Simulation summary

We ran ωB97M-V//ωB97X-D3(BJ) on the gas-phase dissociative ionization e⁻ + BMeEt → BEt + CH3⁺ + 2 e⁻ (remark: not checked against measurements) and found that its thermochemical threshold at 0 K is 12.92 eV.
When the gas-phase dissociative electron attachment e⁻ + LaMe2 → LaMe + CH3⁻ is calculated with PBE0-D3(BJ)//ωB97X-D3(BJ) (remark: not checked against measurements), the thermochemical threshold at 0 K is 2.62 eV.